Calculated properties

Crystal  Symmetry  Method  N(E) within ~0.2 eV of E_F [states/eV per atom]
V5Au  Cmmm, no. 65  hybrid DFT (HSE06)  0.533